DFT results

ordered Ba$_{0.5}$Sr$_{0.5}$AuSi in P-6m2, #187, 2/2 superlattice by DFT (PBEsol) => electronic density of states near the Fermi level (within about 0.4 eV) 0.598 states/eV per atom